Simulation summary

Within DFT-r2SCAN, an extra Ru atom in amorphous sp²-bonded BN (charge 0, mean over cells' lowest sites) (remark: the glass is a bond-switching model) is found to have a Bader charge of Ru of 0.49 e and a net spin moment of 1.3 μB. A surface Ru atom (bonded to H and 9 Ru; level with the adsorbate-free surface's top heavy atom; one of 2 alike) beside reacted SiH2(NMe2)2 (split into C4H13N2Si (on Ru) and H (on Ru)) on adsorbate-free Ru(0001) (adsorbed at a surface density of 0.99 × 10¹⁴ per cm²) was studied in r²SCAN on r²SCAN+rVV10 geometries (remark: other products may be lower), where its Bader charge of Ru (ground state) equals 0.00 e and its Bader charge of Ru (with the core hole, counting its charge) equals -0.28 e. Ru_i diffusion in tetragonal IrO2 (iridium dioxide) (P42/mnm) was studied in DFT-r2SCAN, where its Bader charge of Ru (in the lowest state) equals 1.34 e, its magnetic moment of Ru (in the lowest state) equals 0.0 μB, its relaxation volume (in the lowest state) equals 13.1 Å³, its shortest Ru-O distance (in the lowest state) equals 1.99 Å and its shortest Ru-Ir distance (in the lowest state) equals 2.44 Å. Within DFT-r2SCAN, Ru_i in amorphous Zr41Si11N48 (relaxation started from the biggest holes in the network, averaged over sites) (remark: a learned potential made the glass) is found to have a Bader charge of Ru (at the easiest hop's saddle) of -1.02 e, a Bader volume of Ru (at the easiest hop's saddle) of 22.7 Å³, a magnetic moment of Ru (at the easiest hop's saddle) of 0.0 μB and a distance from Ru to its nearest atom (at the easiest hop's saddle) of 2.23 Å.